{"compound": "K2SnBr4", "space_group": "C2/m", "method": "PET-MAD-S 1.6 (machine-learned potential)", "G_H [GPa]": 7.27, "polycrystalline Young's modulus (Hill) [GPa]": 18.60, "polycrystalline Poisson's ratio ν (Hill average)": 0.280, "speed of sound (longitudinal, polycrystalline) [km/s]": 2.613, "isotropic aggregate V_S [km/s]": 1.445, "θ_D from the mean sound velocity [K]": 146.2}
{"compound": "YAsTe", "space_group": "P4/nmm, #129", "system": "at 3 GPa", "method": "PET-OMat-S (machine-learned potential)", "remark": "without LO-TO splitting", "top zone-centre optical mode [1/cm]": 193}
{"compound": "SrAu", "space_group": "R3̄m, #166", "method": "vdW-DF-C09", "compression modulus [GPa]": 30}
{"compound": "TaAu4", "space_group": "C2/m", "method": "optB88-vdW", "calculated energy gap [eV]": 0.00}